Bi2Te2Se (P2_1/m), (100) slab, 12.3 Å film / PET-MAD-S 1.6 (machine-learned potential) / surface energy: 0.1 J/m²
yttrium zinc nitride (Y3ZnN) (Cmcm), (100) slab, 3.5 Å film / DFT-PBEsol / surface energy: 1.1 J/m²
vanadium tin sulfide (VSnS4) (Imma), (110) slab, 7.4 Å film / MACE-MPA-0 (machine-learned potential) / surface energy: 0.2 J/m²
Pb3SnSe3Te (P4mm), (110) slab, 6.3 Å film / DFT-HSE06 (remark: doubtful: it includes the strain energy of another functional's geometry) / surface energy: 0.1 J/m²
vanadium molybdenum germanide (V2MoGe6) (C222), (001) slab, 19.7 Å film / DFT-PBEsol / surface energy: 1.6 J/m²
intermetallic YRhAu2 (I-4m2), (100) slab, 8.3 Å film / DFT-r2SCAN / surface energy: 1.4 J/m²
rhodium cobalt antimonide (Rh2CoSb) (I4/mmm), (100) slab, 5.9 Å film / DFT-HSE06 (remark: doubtful: it includes the strain energy of another functional's geometry) / surface energy: 1.8 J/m²
lead sulfide (PbS2) (Pnnm), (010) slab, 10.5 Å film / MACE-MPA-0 (machine-learned potential) / surface energy: 0.2 J/m²
barium platinum aluminum phosphide (Ba2Pt6AlP) (R-3m), (11-20) slab, 9.8 Å film / DFT-PBEsol / surface energy: 1.2 J/m²
Hg2CuTi-type Mn2CoGe, (110) slab, 8.0 Å film / vdW-DF-cx (remark: doubtful: it includes the strain energy of another functional's geometry) / surface energy: 2.6 J/m²
Ga5N2P2Sb (R3m), (11-20) slab, 5.5 Å film / BEEF-vdW (remark: doubtful: it includes the strain energy of another functional's geometry) / surface energy: 0.4 J/m²
In2SnTeO8 (Cmmm), (010) surface, 7.0 Å film / DFT (LDA) (remark: doubtful: it includes the strain energy of another functional's geometry) / surface energy: 0.6 J/m²
HfSiC2 (Pmc2_1), (010) slab, 6.2 Å film / DFT-PBEsol / surface energy: 2.1 J/m²
lead cadmium sulfide (Pb5CdS6) (C2/m), (010) slab, 18.5 Å film / DFT-PBEsol / surface energy: 0.5 J/m²
potassium tin bromide (KSnBr3) (Cmcm), (100) slab, 6.4 Å film / DFT-r2SCAN (remark: doubtful: it includes the strain energy of another functional's geometry) / surface energy: 0.2 J/m²
Ti6CO2 (Pnnm), (001) slab, 8.9 Å film / HISS (remark: doubtful: it includes the strain energy of another functional's geometry) / surface energy: 2.1 J/m²
rhodium nickel silicide (RhNiSi4) (R-3m), (11-20) slab, 7.8 Å film / DFT-HSE06 (remark: doubtful: it includes the strain energy of another functional's geometry) / surface energy: 1.4 J/m²
SrMg4Ag2 (P42/mnm), (001) surface, 4.6 Å film / SCAN+rVV10 (remark: doubtful: it includes the strain energy of another functional's geometry) / surface energy: 0.9 J/m²
Na2LiCoH6 (Fm-3m), (110) surface, 9.9 Å film / DFT-r2SCAN / surface energy: 0.7 J/m²
Sc4Te4Se (C2/m), (110) slab, 7.5 Å film / DFT (LDA) (remark: doubtful: it includes the strain energy of another functional's geometry) / surface energy: 1.1 J/m²
tungsten molybdenum silicide (WMoSi2) (P4mm), (110) slab, 13.4 Å film / DFT-r2SCAN / surface energy: 2.3 J/m²
intermetallic Ta5Ru3 (P4/mmm), (110) slab, 11.2 Å film / DFT-PBEsol / surface energy: 2.6 J/m²
scandium selenide (Sc2Se) (Pnma), (100) slab, 14.4 Å film / DFT (LDA) (remark: doubtful: it includes the strain energy of another functional's geometry) / surface energy: 1.1 J/m²
intermetallic CrIr4 (I4/m), (001) slab, 9.4 Å film / DFT-PBEsol / surface energy: 3.4 J/m²
intermetallic Hf3Zn2In (P4/mmm), (110) slab, 8.5 Å film / PET-OMat-S (machine-learned potential) / surface energy: 1.4 J/m²
intermetallic IrRhZnSn (F-43m), (110) slab, 11.0 Å film / DFT-r2SCAN / surface energy: 1.3 J/m²
Ca5Pd2 (C2/c), (001) surface, 11.3 Å film / DFT (LDA) (remark: doubtful: it includes the strain energy of another functional's geometry) / surface energy: 0.8 J/m²
intermetallic TiRhCu (I4mm), (110) slab, 6.7 Å film / DFT-PBEsol / surface energy: 2.0 J/m²
orthorhombic CdSnO3, (100) slab, 5.6 Å film / DFT-r2SCAN / surface energy: 1.3 J/m²
Cr2Co (I4/mmm), (001) surface, 11.1 Å film / HSE12 (remark: doubtful: it includes the strain energy of another functional's geometry) / surface energy: 3.9 J/m²
CdGaAsS (R3m), (11-20) slab, 16.2 Å film / PET-MAD-S 1.6 (machine-learned potential) / surface energy: 0.5 J/m²
barium aluminum tin hydride (BaAlSnH) (P3m1), (11-20) slab, 9.1 Å film / DFT-r2SCAN / surface energy: 0.8 J/m²